Simulation summary

TaNb2Rh3 (space group P4/mmm), neutral Ta-on-Nb antisite, 24-atom cell
functional: r²SCAN
D(E) averaged from about 0.4 eV below to about 0.4 eV above E$_F$: 0.773 states/eV per atom

RhCo, (110)-oriented slab, roughly 9 Å in thickness, a {100} face of the cubic parent, outermost cobalt substituted with niobium
functional: PBEsol
D(E) averaged from about 0.2 eV below to about 0.2 eV above E$_F$: 1.327 states/eV per atom
spin polarization near the Fermi level: -19.27 %
maximum local spin moment: 1.764 Bohr magnetons

trigonal ordered Sn$_{0.0625}$Ge$_{0.875}$Si$_{0.0625}$ (space group P3m1, no. 156), neutral Ge monovacancy (site 3 of 14), pure-element reservoirs, 64-atom supercell
functional: r²SCAN
remark: doubtful
ΔE$_f$: 2.29 eV

cubic Ba$_4$O$_3$ (space group P$\bar{4}$3m, no. 215), As at the O position, 1 of 12 replaced
functional: HSE06
calculated width of the largest electronic gap close to E$_F$: 0.371 eV
calculated highest occupied to lowest unoccupied eigenvalue gap: 0.000 eV